Simulation summary

rutile TiO<sub>2</sub> (P4<sub>2</sub>/mnm, No. 136), (F<sub>O</sub> + Al<sub>Ti</sub>) complex, charge -1, spin 1/2, about C1 symmetry, nucleus: F with 1 Al at 1.91 Å and 2 Ti at 2.18 to 2.20 Å, part of the defect, 4.44 Å from the atom with the most spin by PBEsol on HSE06 geometries (remark: in a test radical the isotropic part was over 25% off the all-electron value) => isotropic ¹⁹F hyperfine coupling constant -0.39 MHz, ¹⁹F dipolar hyperfine coupling T (A∥ = A<sub>iso</sub> + 2T) 0.21 MHz
hexagonal La<sub>2</sub>O<sub>3</sub> (P-3m1, No. 164), (Zr<sub>La</sub> + F<sub>O</sub>) complex, charge -1, spin 1/2, on the O site with 6 La at a mean 2.73 Å, about C1 symmetry, nucleus: F with 5 La at 2.61 to 2.93 Å and 2 O at 2.94 to 2.98 Å, part of the defect, 2.77 Å from the atom with the most spin by HSE06 (remark: the cell is far too small for this state; in a test radical the isotropic part was over 25% off the all-electron value) => isotropic ¹⁹F hyperfine coupling constant 3.54 MHz, ¹⁹F dipolar hyperfine coupling T (A∥ = A<sub>iso</sub> + 2T) 0.66 MHz
zircon-type HfSiO<sub>4</sub>, (F<sub>O</sub> + B<sub>Si</sub>) complex, charge +1, spin 1/2, about Cs symmetry, nucleus: F with 2 Hf at 2.10 to 2.23 Å, 1 B at 2.23 Å and 1 O at 2.39 Å, part of the defect, 2.42 Å from the atom with the most spin by HSE06 (remark: in a test radical the isotropic part was over 25% off the all-electron value) => isotropic ¹⁹F hyperfine coupling constant -18.0 MHz, ¹⁹F dipolar hyperfine coupling T (A∥ = A<sub>iso</sub> + 2T) -2.00 MHz
corundum (Al<sub>2</sub>O<sub>3</sub>), (Ga<sub>Al</sub> + F<sub>O</sub>) complex, charge 0, spin 1/2, about C1 symmetry, nucleus: F with 3 Al at 1.80 to 2.10 Å, part of the defect, 2.29 Å from the atom with the most spin by DD-PBE0 on HSE06 geometries (remark: this charge is never the stable one) => isotropic ¹⁹F hyperfine coupling constant 1364 MHz, ¹⁹F dipolar hyperfine coupling T (A∥ = A<sub>iso</sub> + 2T) 107 MHz, local spin population from Voronoi analysis 0.115 electrons